First-principles data

[r2SCAN] Zr2NbC3 (Pnma, orthorhombic): ratio of absorption cross-section to particle volume for a small sphere suspended in water at wavelengths of 400 to 700 nm = 10 μm²/μm³, ratio of absorption cross-section to particle volume for a small sphere suspended in water at wavelengths of 700 to 1350 nm = 12 μm²/μm³
[r2SCAN] Zr2CuIn (I4/mmm, tetragonal): ratio of absorption cross-section to particle volume for a small sphere suspended in water at wavelengths of 400 to 700 nm = 15 μm²/μm³, ratio of absorption cross-section to particle volume for a small sphere suspended in water at wavelengths of 700 to 1350 nm = 5.7 μm²/μm³
[r2SCAN] Sr3Rh2P (R-3c, rhombohedral): ratio of absorption cross-section to particle volume for a small sphere suspended in water at wavelengths of 400 to 700 nm = 17 μm²/μm³, ratio of absorption cross-section to particle volume for a small sphere suspended in water at wavelengths of 700 to 1350 nm = 3.5 μm²/μm³
[r2SCAN] Ag2RhIn (P4/mmm, tetragonal): ratio of absorption cross-section to particle volume for a small sphere suspended in water at wavelengths of 400 to 700 nm = 16 μm²/μm³, ratio of absorption cross-section to particle volume for a small sphere suspended in water at wavelengths of 700 to 1350 nm = 6.0 μm²/μm³